We ran r2SCAN+rVV10 on SiHCl3 adsorbed on bare Pd(111) (coverage 0.95 per nm², intact) (remark: at best metastable, as a reacted form is lower in r2SCAN+rVV10) and found that its shortest Cl-Pd bond length between adsorbate and surface is 2.82 Å, its largest adsorption-induced change in Si-Cl bond length is 0.007 Å and its largest adsorption-induced change in Si-H bond length is 0.000 Å.